crystal	space group	case	functional	remark	result
In₄P₂AsSb	I4̄	germanium atom occupying an arsenic lattice site, 1 in every 5 substituted	HSE06	-	calculated width of the largest electronic gap close to E_F 0.626 eV; calculated highest occupied to lowest unoccupied eigenvalue gap 0.000 eV
Sc₂HfIn	P4/mmm	lutetium atom occupying a scandium lattice site, 1 in every 16 substituted	GAM	-	density of electronic states g(E) within roughly 0.4 eV on either side of the Fermi level 0.975 states/eV per atom
LaY₂In₉	P4/mmm	lead atom occupying an indium lattice site (site 3 of 4), 1 in every 18 substituted	PET-MAD-S 1.6 (machine-learned potential)	-	substitution energy 0.3 eV
Pd₃In	P6₃/mmc	-	HSE06	-	density of electronic states g(E) within roughly 0.2 eV on either side of the Fermi level 0.321 states/eV per atom
Fe5Co3PtNi	P4mm	(110) surface, 3.8 Å film	r²SCAN	-	mean nearest-neighbor separation 2.395 Å; distance between the top and bottom atomic planes of the slab 2.139 Å; shortest interatomic contact 2.332 Å
Pb₅SnS₅Se	Pm	neutral sulfur-site vacancy (site 3 of 5), 24 atoms per supercell	GW (G0W0@r2SCAN)	doubtful	calculated width of the largest electronic gap close to E_F 0.221 eV
Al5AsSb4	Imm2	(100) surface, 6.4 Å film	r²SCAN	-	electron affinity (EA) 4.9 eV
Sc₃ZnAl₃Ge₂	P31m	tin atom occupying a germanium lattice site, 1 in every 6 substituted	HSE12s	-	density of electronic states g(E) within roughly 0.4 eV on either side of the Fermi level 0.372 states/eV per atom
PdCrO₄(110)	I4₁md	6.7 Å thick layer	LDA	doubtful: it includes the strain energy of another functional's geometry	surface energy 0.8 J/m2
ScZrFeSiGe	Cm	-	LDA	-	density of electronic states g(E) within roughly 0.4 eV on either side of the Fermi level 0.724 states/eV per atom
Hf₃Zr₂C₂N₃(110)	I4mm	9.1 Å thick layer	SOGGA	-	E_vac − E_F 2.7 eV
Hf4SnSe9Te	Cm	sheet, 1 layer	MACE-MPA-0 (machine-learned potential)	doubtful: it includes the strain energy of another functional's geometry	ΔE_f -1.1 eV atom⁻¹
ordered NiSe₀.₅S₁.₅	-	phosphorus atom occupying a selenium lattice site in a sheet, 1 in every 6 substituted	optB88-vdW	doubtful	E_vac − E_F 5.5 eV
FeRuPd6Ni4	C2/m	-	PBEsol	doubtful: it relaxed to a cell whose proportions differ from the given one's by over 8%	density of electronic states g(E) within roughly 0.4 eV on either side of the Fermi level 1.262 states/eV per atom; spin polarization near the Fermi level -33.44 %; G_H 86.31 GPa; Hill-averaged Young's modulus 226.9 GPa; highest Γ-point phonon frequency of the simulation cell 269.4 cm-1; maximum local spin moment 3.257 μ_B
YIr₄Ga₆(001)	I4̄2m	4.6 Å thick layer	MS0	-	density of electronic states g(E) within roughly 0.2 eV on either side of the Fermi level 0.682 states/eV per atom
Pt₄Ag(101̄1)	R3̄m	9.5 Å thick layer	HSE06	-	E_vac − E_F 5.3 eV